DFT results

r2SCAN+U run on triclinic Nb₃FeBi₆O₁₈ [P1, triclinic] finished: electrons per atom (filled shells, Nb 4d) = 2.5, band centre from the valence band top (filled shells, Nb 4d) = -3.90 eV, electrons per atom (filled shells, O 2p) = 4.9, band centre from the valence band top (filled shells, O 2p) = -2.53 eV
r²SCAN run on tetragonal MgAg₂GeO₄ [I-4, tetragonal] finished: hole mass (in the ab plane) = 2.3 m_e